Computed values

Crystal; Case; Functional; Remark; Result
β-Si3N4(0001) covered with NH2 (6.0 nm⁻²) and NH (6.0 nm⁻²); "band of the rock of CH3 bonded to N (the 3rd highest in wavenumber of 3 such; 4 modes per cell) at the reacting site after the step N-H* + SiMe2(NMe2)2 → N-SiMe(NMe2)2* + CH4, A_cell = 1.5 nm²"; r²SCAN+rVV10; "such values missed their lab check in r2SCAN+rVV10; the product may have lower forms"; "harmonic wavenumber (intensity-weighted mean) 1092 cm-1; harmonic wavenumber with D in place of H 840 cm-1"
OH-covered monoclinic HfO2(-111) (2.3 terminal OH nm⁻², 2.3 bridging OH nm⁻²); "band of the Hf-O stretch of O bonded to two Hf (mixed with the skeletal bend at Hf bonded to two Cl and two O; one mode per cell) at the reacting site after the step O-H* + O-HfCl3* → (O)2HfCl2* + HCl (earlier: HfCl4 binds at O-H and loses Cl as HCl), A_cell = 1.3 nm²"; GGA-PBEsol; "such values missed their lab check in r2SCAN+rVV10; the product may have lower forms; less sure, as it couples to atoms that were held"; harmonic wavenumber 435 cm-1
OH-terminated α-cristobalite SiO2(101) with 4.9 single Si-OH groups per nm²; "band of the twist of CH2 bonded to C and Si (mixed with the rock of CH3 bonded to C; the lower in wavenumber of 2 such; one mode per cell) at the reacting site after the step O-H* + Si(nPr)Cl3 → O-Si(nPr)Cl2* + HCl, A_cell = 1.6 nm²"; GGA-PBEsol; "such values missed their lab check in r2SCAN+rVV10; the product may have lower forms"; harmonic wavenumber 973 cm-1
gaseous NbCl3; name: niobium trichloride; ωB97X-D3(BJ); -; "harmonic wavenumber (mode 1 of 6 in ascending order) 38 cm-1; harmonic wavenumber (mode 2 of 6 in ascending order) 71 cm-1; harmonic wavenumber (mode 3 of 6 in ascending order) 102 cm-1; harmonic wavenumber (mode 4 of 6 in ascending order) 384 cm-1; harmonic wavenumber (mode 5 of 6 in ascending order) 389 cm-1; harmonic wavenumber (mode 6 of 6 in ascending order) 458 cm-1"